DFT results

## TiSn₂SiO₈ in C2/m, monoclinic
rigid-ion Morse (force field) results
volume: 10.6 Å³/atom

## Sr₂Pb₂Bi₃Cl₃ in Cm, monoclinic
PET-MAD-S 1.6 (machine-learned potential) results
volume: 34.1 Å³/atom

## Na₄SrCaV₈O₂₄ in P422, tetragonal
PET-OMAD-S+D3(BJ) (machine-learned potential) results
volume: 13.7 Å³/atom

## TaTiGe₂Si₂ in F222, orthorhombic
GGA-PBE results
volume: 15.5 Å³/atom

## TaNbC₂ in R-3m, rhombohedral
GGA-PBE results
volume: 11.3 Å³/atom

## Cd₂Zn₂SnGeO₈ in Pmm2, orthorhombic
GGA-PBEsol results
volume: 12.4 Å³/atom

## Cd₄SeTe₃ in R3m, rhombohedral
GGA-PBE results
volume: 34.7 Å³/atom

## Bi2OS2 in P4/nmm
PBE+D3 results
volume: 22.3 Å³/atom

## Si6C3SnGe2 in Cm
r2SCAN meta-GGA results
volume: 16.5 Å³/atom

## W₂Mo₂TeS₃Se₄ in Pm, monoclinic
PET-OMAD-S+D3(BJ) (machine-learned potential) results
volume: 18.4 Å³/atom

## ScAlN₂ in P-4m2, tetragonal
MS2 results
volume: 12.4 Å³/atom

## KSn2Cl5 in I4/mcm
PET-OMAD-S (machine-learned potential) results
volume: 26.5 Å³/atom

## ReCoP in Pnma, orthorhombic
GGA-PBEsol results
volume: 11.6 Å³/atom

## ZnSiCl₆ in R-3, rhombohedral
GGA-PBE results
volume: 21.5 Å³/atom

## BaCaZr₂O₆ in Fm-3m, cubic
SCAN results
volume: 14.3 Å³/atom

## Ti₂Ta₂NbVSi₁₂ in C2, monoclinic
PET-MAD-S 1.6 (machine-learned potential) results
volume: 13.9 Å³/atom